O vacancy with added 2 F near the interface of orthorhombic Hf0.5Zr0.5O2(100) on amorphous SiO2, within orthorhombic-phase Hf0.5Zr0.5O2 at a distance of 0.3 Å from interface 1; TASK (remark: one site in one model; the same calculation in HSE06 missed its lab check); trap energy above the o-Hf0.5Zr0.5O2 valence band maximum, +1/0 transition 0.31 eV